Q: What does r2SCAN meta-GGA give for Ca1 Mg4 O5 in No. 166?
A: The computed band gap is 4.8 eV.